Computed values

At the HSE06 (relaxed in HSE06) level, O at an interstitial site in amorphous In-Ga oxide (In:Ga = 3:1 at. ratio) (at a site where it rests at charge 0 as a peroxide ion, with O bonded to In at 2.18 Å, In at 2.20 Å, In at 2.37 Å, and O bonded to Ga at 2.14 Å, In at 2.19 Å) (remark: a learned potential made the glass; not checked against measurements, and a related check on crystals missed; one site in one model) shows a (-1/-2) level's depth below the conduction band minimum of 1.32 eV, a (0/-2) level relative to the valence band maximum of 1.79 eV and a (-1/-2) level relative to the valence band maximum of 1.00 eV.
According to r2SCAN ΔSCF, Ba on Hf's site next to S on O's site in monoclinic HfO2 (P21/c) (charge 0, on the O site with 3 Hf at 2.04 to 2.14 Å, atom: S with 1 O at 1.68 Å, 5 Hf at 2.42 to 3.24 Å and 1 Ba at 2.74 Å, part of the defect) (remark: such values missed their lab check, which had only other elements) has a S 2p core-level binding energy shift relative to substitutional S on the O site in charge state 0 of 2.80 eV, a S 2p initial-state CLS vs. S_O (q = 0) of 2.74 eV and a final-state relaxation contribution to the S 2p BE shift (reference: S on the O sublattice at charge 0) of 0.06 eV.
At the HSE06-D3(BJ)//r2SCAN+rVV10 level, the reaction Si-H* + Cu(hfac)2 → Si-Cu(hfac)* + Hhfac (ligand exchange on a hydrogen-ended surface) on Si(100) (2×1) surface with two H per dimer, one on each dimer atom (1.18 nm² cell) (remark: not checked against measurements; crowded by its periodic images) shows an E$_{a}$ (relative to the adsorbed state) of 1.36 eV, an apparent activation energy (TS relative to the separated reactants) of 0.55 eV and an energy barrier of the reverse surface reaction, from adsorbed products of 0.69 eV.
According to transition-state theory on HSE06-D3(BJ) on r2SCAN+rVV10 geometries, one H atom on free-standing monolayer h-BN with a single B vacancy whose 3 rim atoms are replaced by O (remark: not checked against measurements; the atom probably desorbs more easily than it passes; rough, by a factor of ten or more; no tunnelling) has a base-10 logarithm of the through-sheet barrier-crossing rate in s⁻¹ (from the landing position, 25 °C) of -12.3 and a base-10 logarithm of the through-sheet barrier-crossing rate in s⁻¹ (from the landing position, 400 °C) of 0.6.
According to DD-r2SCAN, the As–vacancy complex (AsGa–VGa) in zinc blende GaAs (net spin 1 μB at charge 0 and 0 μB at charge -1) (remark: such values missed their lab check) has an effective phonon energy ħΩ in charge state 0, along the 0/-1 configuration coordinate of 11 meV, a Franck–Condon relaxation energy in charge state -1 after a vertical transition from charge state 0 of 0.22 eV, a mean number of phonons emitted (Huang–Rhys factor) on relaxing in charge state -1 from the charge 0 geometry of 15, an effective phonon energy ħΩ in charge state -1, along the 0/-1 configuration coordinate of 14 meV and a full width at half maximum of the emission band at 0 K for electron capture at charge 0 of 0.15 eV.
At the HSE06 level, the La–Sc complex (LaZr–ScHf) in ordered Hf$_{0.5}$Zr$_{0.5}$O$_{2}$ (Pc, No. 7) (polar orthorhombic phase, Hf and Zr in alternate (001) planes, charge -1, spin 1/2, about C1 symmetry, nucleus: Zr with 7 O at 2.03 to 2.28 Å, 2.09 Å from the atom with the most spin) (remark: this charge is never the stable one; the isotropic part lacks core polarization) shows a ⁹¹Zr anisotropic hyperfine coupling constant b (A∥ = a + 2b) of -0.56 MHz.
According to DD-r2SCAN, a Zr substitutional on Ga (ZrGa) in zinc blende GaP (net spin 1 μB at charge 0 and 2 μB at charge -1) (remark: such values missed their lab check) has a vertical transition energy for radiative electron capture, initial charge state 0 of 0.33 eV, an E$_{opt}$ (vertical), electron photoionization to the conduction band from charge -1 of 0.47 eV, a vertical optical emission energy, defect to valence band, charge -1 before capture of 1.88 eV and a Franck-Condon photoionization energy for hole release from charge 0 of 2.03 eV.
According to LAK on r2SCAN geometries, an O atom (bonded to 3 Ga; 2.77 Å from the defect) at interstitial H (charge -1; as H on metal; nearest metals Ga at 1.6 Å, Zn at 1.9 Å, Ga at 3.0 Å, Ga at 3.2 Å and Ga at 3.2 Å) in amorphous Ga-Zn oxide (Ga:Zn = 5:1) (remark: such values missed their lab check; a learned potential made the glass; usually not the lowest form at this charge) has an electric quadrupole coupling constant C_Q of the O-17 nucleus of 4.19 MHz.
At the transition-state theory with Eckart tunneling on ωB97M-V//ωB97X-D3(BJ) level, the gas-phase protolysis TaH3Cp2 + HCOOH → TaH2(HCOO)Cp2 + H2 (remark: this method missed its lab check on rates) shows a log10 k at 100 °C (high-pressure limit, k in cm³ molecule⁻¹ s⁻¹) of -27.9, a log10 k at 200 °C (high-pressure limit, k in cm³ molecule⁻¹ s⁻¹) of -25.1, a log10 k at 300 °C (high-pressure limit, k in cm³ molecule⁻¹ s⁻¹) of -23.2 and a log10 k at 400 °C (high-pressure limit, k in cm³ molecule⁻¹ s⁻¹) of -21.8.
At the r²SCAN level, the N–Nb complex (NO–NbZr) in baddeleyite (ZrO$_{2}$) (charge 0, on the O site with 4 Zr at 2.15 to 2.27 Å) shows a Bader charge on a single O atom at 3.7 Å from the defect centre of -1.36 e, a Bader charge on a single Zr atom at 4.6 Å from the defect centre of 2.66 e and a Bader charge on a single O atom at 4.7 Å from the defect centre of -1.30 e.
At the HSE06-D3(BJ)//r2SCAN+rVV10 level, the reaction Pd* + 2 Cl* + 2 THF(g) → Pd vacancy + PdCl2(THF)2(g) at a top Pd atom (originally bonded to 4 Cl) on α-PdCl2(110) (1.55 nm² cell) (remark: not checked against measurements) shows a ΔE$_{rxn}$ per atom removed (overall reaction) of 3.19 eV.
At the PBEsol level, tin-doped ZrO$_{2}$ in the polar Pca2_1 phase, Sn on 6.25% of cation sites ((111) film at +2% biaxial strain, one quasi-random Zr30Sn2O64 cell, uniform polarization reversal through the tetragonal structure) (remark: the same calculation in r2SCAN+rVV10 missed its lab check; real films switch at far lower fields) shows a homogeneous-switching coercive field from the path's steepest slope, forward of 7.0 MV/cm and an intrinsic coercive field from the maximum slope of the switching path, backward of 7.3 MV/cm.